When Al5 Lu1 Ni2 in #71 is calculated with MACE-MPA-0 (machine-learned potential), the minimum optical phonon frequency ω_min at the Γ point (imaginary modes negative) is 59.40 1/cm.
When CBrN in P4/nmm (at 0.5 GPa) is calculated with r2SCAN+D3(BJ), the minimum optical phonon frequency ω_min at the Γ point (imaginary modes negative) is 70.06 1/cm.